First-principles data

We ran PBE+D3(BJ) on InAlB$_{2}$Sb$_{4}$ (P$\bar{4}$m2) (1/1 SL) and found that its bulk elastic modulus is 67 GPa.
When NbTaAsP (Pmm2) (1/1 SL) is calculated with PET-OMat-S (machine-learned potential), the bulk elastic modulus is 181 GPa.
We ran EAM (force field) on CoPtNi2Cu2 (P3m1) (1 + 1 superlattice) and found that its bulk elastic modulus is 155 GPa.
When NiMnInAl (P4/mmm) (2/2 SL) is calculated with PET-OMat-S (machine-learned potential), the bulk elastic modulus is 108 GPa.
When CaSrH$_{4}$ (P4/nmm) (2/2 SL) is calculated with PBE+D3(BJ), the bulk elastic modulus is 41 GPa.
When Al$_{4}$GaInP$_{2}$As$_{4}$ (Pmm2) (1/1 SL) is calculated with PET-OMAD-S (machine-learned potential), the bulk elastic modulus is 69 GPa.
We ran PET-OMAD-S (machine-learned potential) on Al2AsP (P4/mmm) (1 + 1 superlattice) and found that its bulk elastic modulus is 93 GPa.
We ran PBE on ScHfN$_{2}$ (P4/mmm) (1/1 SL) and found that its bulk elastic modulus is 235 GPa.